Simulation summary

crystal, symmetry, case, theory, remark, result
"short-circuited metal-insulator-metal stack (metal: Pt(111), insulator: wurtzite AlN(0001))", -, "8 cation planes thick, fcc Pt strained to fit the film, single domain, with 1/3 F added for each outermost cation at its top interface, polarized away from the top interface, at the interface that the polarization points away from", r2SCAN+rVV10, not checked against measurements; an interface reacted, areal density of contacts from the film's N to the electrode's Pt 16.0 per nm²; shortest length of contacts from the film's N to the electrode's Pt 1.96 Å; mean length of contacts from the film's N to the electrode's Pt 2.02 Å; areal density of contacts from the film's Al to the electrode's Pt 4.0 per nm²; shortest length of contacts from the film's Al to the electrode's Pt 2.96 Å; mean length of contacts from the film's Al to the electrode's Pt 2.96 Å
"hydroxylated m-HfO2(-111) slab, 2.3 OH nm⁻² terminal and 2.3 OH nm⁻² bridging, after exchanging 4.6 OH per nm² for F", -, "one impact of a neutral 25 eV Ar atom, incident along the surface normal, on a trajectory passing 1.81 Å from the O atom 0.2 Å below the top and 0.91 Å from the O atom 1.0 Å below the top, substrate at 0 K, depth measured down from the topmost host atom, negative above it", r2SCAN molecular dynamics, "one trajectory, not a mean", kinetic energy of the projectile (at 1.2 fs) 25.03 eV; kinetic energy of the projectile (at 7.1 fs) 25.06 eV; kinetic energy of the projectile (at 13 fs) 24.98 eV; kinetic energy of the projectile (at 18.9 fs) 24.16 eV; kinetic energy of the projectile (at 24.9 fs) 20.08 eV; kinetic energy of the projectile (at 32.8 fs) 6.90 eV
reaction Hf(N(CH3)2)2(NH2)(Cp)* → Hf(N(CH3)2)(NH2)(Cp)* + N(CH3)2* on Hf/N-terminated HfN(100), -, -, rev-vdW-DF2, this method missed its lab check, activation barrier from the adsorbed reactant 0.54 eV
BP (F-43m) at a substitutional C doping level of 6.7×10²⁰ cm⁻³ (B-site dopant fraction x = 1.56%), -, "neutral dopants on a regular lattice, r2SCAN cell of the dopant-free crystal, SOC off", r2SCAN meta-GGA, the same calculation in HSE06 missed its lab check; the Fermi level is uncertain, Fermi level above the valence band edge 1.502 eV
amorphous ternary oxide containing gallium and zinc in a mole ratio of 5 to 1, -, "O atom (bonded to 3 Ga; 3.10 Å from the defect) at interstitial H (charge +1; as a hydroxyl; nearest metals Ga at 2.5 Å, Ga at 2.6 Å, Ga at 3.1 Å, Ga at 3.4 Å and Ga at 3.5 Å)", r2SCAN meta-GGA, such values missed their lab check; a learned potential made the glass, quadrupole coupling C_Q of ¹⁷O 6.51 MHz; field-gradient asymmetry η 0.38
atomic O adsorbed on Mo(321) precovered with 1.2 PhEt per nm², -, "1.67 nm² cell, PhEt: ethylbenzene", rev-vdW-DF2, this method missed its lab check on clean surfaces; the clean surface's cell may differ in width, change in adsorption energy from the clean surface (positive if weaker) -0.09 eV
monoclinic ZrO2, -, "chlorine-carbon pair (Cl_O–C_O), charge -2, spin 1/2, on the O site with 4 Zr at a mean 2.21 Å and the O site with 3 Zr at a mean 2.09 Å, about C1 symmetry, nucleus: O with 4 Zr at 2.15 to 2.28 Å, 3.75 Å from the atom with the most spin", r2SCAN on HSE06 geometries, -, net spin on the atom (in its Voronoi cell) 0.024 electrons
atom of hydrogen bound to the silicon-terminated (10-12) face of NbSi2 already covered with 6.5 bromine atoms per square nanometer, -, 1.53 nm² surface supercell, optB88-vdW//rev-vdW-DF2, the same calculation in rev-vdW-DF2 missed its lab check on clean surfaces; the surface itself rearranges, formation energy (against H2(g)) -0.14 eV; change in adsorption energy from the clean surface (positive if weaker) 0.29 eV
bilayer of H-MoSeTe (Se-Mo-Te from the bottom) in AbA CaC stacking, -, "stacking order: bottom → top, anions: uppercase", HSE06-D3(BJ) on r2SCAN+rVV10 geometries, not checked against measurements, electrostatic potential step (vacuum above minus below) 1558.7 mV
amorphous In-Ga oxide (In:Ga = 1:5), -, "O atom (bonded to 1 In and 3 Ga at 1.86 to 2.39 Å), defect-free, quenched sample 4", HSE06 on r2SCAN geometries, such values missed their lab check; a learned potential made the glass, quadrupole coupling C_Q of ¹⁷O 3.78 MHz
a-In–Ga–Zn–O with cation ratio In:Ga:Zn = 1:2:1, -, "Ga atom (with a share of the trapped electrons; neighbours O at 1.89, 1.92 and 1.95 Å; nearest metal Ga at 2.46 Å; 4.03 Å from the defect) at interstitial H (charge -1; as a hydroxyl; nearest metals In at 2.7 Å, In at 2.9 Å, Ga at 3.1 Å, Ga at 3.2 Å and In at 3.2 Å)", HSE06 ΔSCF on r2SCAN geometries, "not checked against measurements; a learned potential made the glass; metals trap two of the electrons, and in HSE06 such forms are almost never as stable as charge +1; includes a lasting rearrangement of the glass; without the cell's charged background, about 0.2 eV higher per unit of positive charge", core-level Ga 2p binding-energy shift (relative to its element's mean in the defect-free film) -0.24 eV
alpha-quartz GeO2, P3121, "Si on Ge's site next to Si on Ge's site, charge 0, C1 symmetry, local vibrational mode: the 16th highest of 16, in a phonon gap", r2SCAN meta-GGA, -, "share of the mode's kinetic energy (on the other of the defect's two Si) 0.07; share of the mode's kinetic energy (on one of the defect's two Si) 0.04; share of the mode's kinetic energy (on an O 1.62 Å from the defect's Si, the 3rd highest in share of 3 such) 0.04; share of the mode's kinetic energy (on a nearby Ge) 0.03"
gaseous AlH(SiMe3), -, name: hydrido(trimethylsilyl)aluminium, binary-encounter-Bethe (BEB) theory on G0W0 levels//ωB97X-D3(BJ), not checked against measurements, total electron-impact ionization cross section at 8 eV 0.233 Å²; total electron-impact ionization cross section at 10 eV 0.906 Å²; total electron-impact ionization cross section at 12 eV 2.01 Å²; total electron-impact ionization cross section at 15 eV 4.28 Å²; total electron-impact ionization cross section at 20 eV 8.80 Å²; total electron-impact ionization cross section at 30 eV 14.3 Å²
gas-phase reaction WF6 + Si(NH2)(OSiH3)3 → W(NH2)F5 + SiF(OSiH3)3, -, second reactant: a molecular model of an amino group on oxide; surface modeled: silicon oxynitride, PW6B95-D3(BJ)//ωB97X-D3(BJ), not checked against measurements; DFT didn't confirm the whole path, "transition-state enthalpy at 298 K (relative to the separated reactants, singlet path, step 1 of 2) 24.0 kJ/mol"
the reaction Ru(cymene)(tmm)* → Ru(cyclo[C(C(CH3)2)CHCHC(CH3)CHCH])(tmm)* + H* on Ru(0001) precovered with 7.5 O per nm², -, "1.59 nm² cell, cymene: p-cymene, tmm: trimethylenemethane", RPBE//rev-vdW-DF2, "the barrier may be too high, as the path starts above the reactants' lowest state; any barrier to entering the layer is left out", energy of the transition state relative to the gas-phase reactant 2.83 eV
a 2-atom Zn cluster on monolayer h-BN, -, "lowest form found, unreacted with the surface", HSE06+D3(BJ)//r2SCAN+rVV10, the same calculation in r2SCAN+rVV10 missed its lab check, binding energy per atom against isolated adatoms (positive if bound) 0.04 eV; energy to detach one atom as an isolated adatom 0.09 eV; binding energy per atom against free atoms (positive if bound) 0.27 eV
Ge, -, "sulfur-indium pair (S_Ge–In_Ge), at the measured lattice, charge 0, spin 1/2, about C3v symmetry, nucleus: Ge with 4 Ge at 2.45 to 2.46 Å, 9.8 Å from the atom with the most spin, mean of 3 alike", r2SCAN on HSE06 geometries, "the cell is far too small for this state; sensitive to the k-mesh; rough, as it's sensitive to the k-mesh; the isotropic part lacks core polarization", isotropic ⁷³Ge hyperfine coupling a -6.99 MHz; axial ⁷³Ge hyperfine coupling b (A∥ = a + 2b) -0.11 MHz
amorphous In-Zn oxide (In:Zn = 1:3), -, "Zn atom (bonded to 4 O; 3.99 Å from the defect) (the higher in coupling of 2 such) at an O vacancy with one H 3.9 Å away (charge -1; as H on metal; the missing O was bonded to 1 In and 3 Zn; the metals nearest to the vacant site are Zn at 1.5 Å, Zn at 1.7 Å, Zn at 1.8 Å, Zn at 2.6 Å and Zn at 2.9 Å)", HSE06 on r2SCAN geometries, "such values missed their lab check; a learned potential made the glass; metals trap two of the electrons, and in HSE06 such forms are almost never as stable as charge +1", quadrupole coupling C_Q of ⁶⁷Zn -19.4 MHz
free-standing (111) slab of polar orthorhombic (Pca21) Hf0.5Zr0.5O2 with 5 cation layers, -, "polar c axis, layer-by-layer Hf/Zr ordering, 4 adsorbed HF per face per 45 Å² surface unit cell", LDA on r2SCAN+rVV10 geometries, not checked against measurements; some molecules are loosely bound and turn easily; sensitive to the arrangement of H, vacuum level at the polarization's positive face minus that at its negative face -2.32 eV
amorphous In-Ga oxide (In:Ga = 1:2), -, "In atom (with a share of the trapped electrons; neighbours O at 2.19, 2.20 and 2.46 Å; nearest metal In at 3.01 Å; 2.85 Å from the defect) at interstitial H (charge -1; as a hydroxyl; nearest metals Ga at 2.5 Å, Ga at 2.6 Å, In at 2.9 Å, In at 3.1 Å and Ga at 3.3 Å)", r2SCAN ΔSCF, "not checked against measurements; a learned potential made the glass; it may ionize in a larger cell; metals trap two of the electrons, and in HSE06 such forms are almost never as stable as charge +1; without the cell's charged background, about 0.2 eV higher per unit of positive charge", core-level In 3d binding-energy shift (relative to its element's mean in the defect-free film) -0.69 eV
cubic diamond (C), -, "substitutional tungsten impurity, total magnetization (μB): 1 for q = -1, 0 for q = -2, metastable minimum for q = -1", HSE06 hybrid DFT, -, transition level above valence band (-1/-2) 3.28 eV; transition level below conduction band (-1/-2) 2.02 eV
amorphous ternary oxide containing indium and gallium in a mole ratio of 2 to 1, -, "O atom (neighbours Ga at 1.99 Å (which has 4 O), In at 2.16 Å (5 O), In at 2.20 Å (5 O), In at 2.28 Å (4 O); 3.99 Å from the defect) at an O vacancy (charge 0; the missing O was bonded to 3 In; nearest metals In at 1.7 Å, In at 2.0 Å, In at 2.2 Å, In at 3.2 Å and In at 3.3 Å), broadening of 1 eV, energy axis shifted so the ZnO peak matches experiment", r2SCAN with a full core hole, not checked against measurements; a learned potential made the glass, peak cross-section of the O K-edge absorption (1st of 3 peaks) 1.03 Mb; peak cross-section of the O K-edge absorption (2nd of 3 peaks) 0.80 Mb; peak cross-section of the O K-edge absorption (3rd of 3 peaks) 0.54 Mb
isolated slab with 6 metal-atom layers built from bulk P21/c Hf0.5Zr0.5O2 in the (-111) orientation, -, "planes alternating Hf and Zr, unpassivated, 2 Sm substituting Hf plus 1 O vacancy per 44 Å² surface cell, dopants mid-film", one-shot HSE06 on r2SCAN+rVV10 orbitals and geometries, not checked against measurements, solution energy (taking up bixbyite Sm2O3 and giving off monoclinic HfO2) 0.780 eV per Sm
amorphous ternary oxide containing indium and zinc in a mole ratio of 5 to 1, -, "O atom (neighbours Zn at 2.07 Å (which has 4 O), In at 2.20 Å (5 O), In at 2.21 Å (6 O), In at 2.27 Å (5 O)), defect-free, melt-quenched sample 3, broadened by 1 eV, energy scale aligned to the experimental peak of ZnO", LAK with a full core hole on r2SCAN geometries, such values missed their lab check; a learned potential made the glass, onset of the O K-edge absorption (where the cross-section reaches 0.25 Mb) 531.40 eV; centroid of the O K-edge absorption (over 528 to 548 eV) 538.03 eV; peak energy of the O K-edge absorption (1st of 3 peaks) 532.8 eV; peak energy of the O K-edge absorption (2nd of 3 peaks) 535.4 eV; peak energy of the O K-edge absorption (3rd of 3 peaks) 538.6 eV